[PBE0-D3(BJ)/SMD//B3LYP-D4] OH⁻-mediated Al–O bond scission in the Al2O3 model cluster Al(OH)F(H2O)-OAl(OH)2(H2O) in water, 3 additional explicit water molecules, 1 M etchant, hydrolysis (remark: this method missed its lab check; the change with temperature is unreliable; the metal has fewer neighbors than in many solids, so may react far more easily than its film; the metal may hold too few waters; ωB97M-V's barriers on metals are below measured ones; forms with a further bridge, which can be much lower, were left out): log10 k (Eyring, per bond, k in s⁻¹, 80 °C, 1 M etchant) = 7.9
[r2SCAN meta-GGA] Cu on Ru's site in amorphous Ru72B28, mean over sites (remark: not checked against measurements; a learned potential made the glass; some hops differ from the host atom's; sites were chosen for an easy hop of the host's atom): binding energy of the solute–V_Ru pair at neighbouring sites (positive = bound) = 0.04 eV
[r2SCAN+rVV10] Ta(110) with adsorbed CO and no other surface species or termination layer, molecular adsorption, coverage 0.81 nm⁻² (remark: this method missed its lab check): energy of adsorption, negative when adsorption is favorable = -3.37 eV
[r2SCAN with HSE06 band edges] B-ditantalum pentoxide, ruthenium substituting for tantalum (remark: a further charge may be stable): highest stable charge state = 3 e, lowest stable net charge = -3 e